Simulation summary

[PBEsol] PbZnPSb (space group Pmm2, No. 25): E_form = 0.1 eV atom⁻¹
[SCAN] KScZr2O6 (space group Pmm2): volume = 14 A^3/atom
[PET-OMat-S (machine-learned potential)] Ru₆NbTa (space group P4/mmm, No. 123): isotropic shear modulus μ (Hill approximation) = 114.9 GPa, Hill Young's modulus E_H = 299.4 GPa, elastic constant C11 = 351.8 GPa, elastic constant C12 = 204.3 GPa, elastic constant C13 = 204.1 GPa, elastic constant C33 = 351.7 GPa
[LAK] IrPbPAs (space group P3m1, No. 156), (0001)-plane biaxial strain: -1%: density of states within about 0.2 eV of the Fermi energy = 0.393 states/eV per atom, average band velocity magnitude at E_F = 6.919 10⁵ m/s
[PBEsol] AlYSc₂O₆ (space group R3, No. 146) (remark: doubtful: it includes the strain energy of another functional's geometry): E_form = -3.4 eV atom⁻¹
[PBEsol] InCdGaO₄ (space group R3m, No. 160): frequency of the lowest Γ-point optical mode (negative values denote imaginary frequencies) = 64.56 1/cm
[PET-OMat-S (machine-learned potential)] RuNi3GeSi3 (space group Pm) (remark: without LO-TO splitting): highest Γ-point phonon frequency = 436 1/cm
[MACE-MPA-0 (machine-learned potential)] HgCa₂B₂O₆ (space group R3̄m, No. 166) (remark: without LO-TO splitting): highest Γ-point phonon frequency = 1177 1/cm